{"formula": "Ga2Cd2TlKRb4Se8", "sg": "Pc", "xc": "r2SCAN", "BTE-calculated LTC along the a axis at room temperature using r2SCAN [W/m·K]": 0.32, "r2SCAN lattice thermal conductivity κL in the b direction at room temperature from the phonon Boltzmann equation [W/m·K]": 0.21, "lattice contribution to the c-axis thermal conductivity at room temperature from Boltzmann transport theory at the r2SCAN level [W/m·K]": 0.25, "κ-weighted median phonon MFP (r2SCAN, BTE, 300 K) [nm]": 4.8, "average lattice thermal conductivity κL at room temperature without isotope scattering (Boltzmann transport equation, r2SCAN) [W/m·K]": 0.26, "Γ_4ph/Γ_total of heat-carrying phonons at room temperature (r2SCAN, BTE) [%]": 17.4}
{"formula": "gallium vanadate (GaVO4)", "sg": "Cc", "xc": "r2SCAN", "remark": "without LO-TO splitting", "highest-frequency Γ mode without LO–TO splitting [cm^-1]": 1008}
{"formula": "SbS2", "sg": "C2/m", "xc": "r²SCAN+rVV10", "net spin moment [Bohr magnetons per atom]": 0.00}
{"formula": "Ga6GeAs4TeSe4", "sg": "P1", "case": "wavelength: 580, thickness: 500, diameter: 5, bias: 0, gap: HSE06, bands: semilocal", "xc": "HSE06, with r²SCAN's spin-orbit correction", "calculated absorber energy bandgap (Eg) in the photodiode [eV]": 1.21}
{"formula": "CaNbO2N", "sg": "Pmc21", "xc": "r2SCAN", "atomic volume [Å^3/atom]": 12.4}
{"formula": "cation-ordered wurtzite WZn3N4 (110) surface", "xc": "r2SCAN", "surface energy γ [J/m²]": 1.03}
{"formula": "rhombohedral tricalcium silicate (10-11) surface", "xc": "r2SCAN", "surface energy γ [J/m²]": 1.27}
{"formula": "CuRhMg4", "sg": "I422", "case": "spin-orbit: if heavy", "xc": "r2SCAN", "line resistivity at 8 nm linewidth and 300 K (square cross-section, r2SCAN with any spin-orbit coupling correction) [μΩ cm]": 43.3}